Calculated properties

isolated W adatom on Mo(110) with 25% Ti in the top layer; r2SCAN+rVV10 (remark: the added element's arrangement is assumed); nearest-neighbour distance to Mo at the preferred adsorption site 2.42 Å; z_ad − z_top(clean) at the lowest-energy site 1.72 Å; Bader charge in the most favourable adsorption site -0.31 e; absolute Hirshfeld spin moment of the adatom at its most stable site 0.00 μ_B